First-principles data

Zr2TiMoSe8 (C2/m) by r²SCAN+rVV10 => E_f -1.17 eV per atom
LuAuSi (P-6m2) by BEEF-vdW (remark: doubtful: it includes the strain energy of another functional's geometry) => E_f -0.64 eV per atom
AlPt8 (I4/mmm, #139) by r²SCAN => E_f -0.34 eV per atom
Nb4Co3Ni5 (Amm2) by r²SCAN (remark: doubtful: it includes the strain energy of another functional's geometry) => E_f -0.12 eV per atom
GaAlInP2As (C2, #5) by PBEsol => E_f -0.35 eV per atom
Nb4Ru8LiIn3 (Pm-3m) by PET-MAD-S 1.6 (machine-learned potential) => E_f -0.34 eV per atom
TiTe (Pnma, #62) by HSE06 (remark: doubtful: it includes the strain energy of another functional's geometry) => E_f -0.78 eV per atom
Pt7Ag5 (P2/m) by BLYP (remark: doubtful: it includes the strain energy of another functional's geometry) => E_f 0.09 eV per atom